r2SCAN-D4/SMD//B3LYP-D4 gives the aqueous cleavage of the Si-N bond of Si(NH2)2(OH)-NHSiH3 (a cluster model of silicon nitride) by H2F3⁻ (3 further explicit waters, etchant at 1 mol/L, associative path) (remark: this method missed its lab check; in ωB97M-V/SMD it lies below a neighboring minimum, so is no barrier from that side) a TS4 Gibbs energy ΔG referenced to the separate reactants at 25 °C (transfer of hydrogen) of -56.8 kJ mol⁻¹.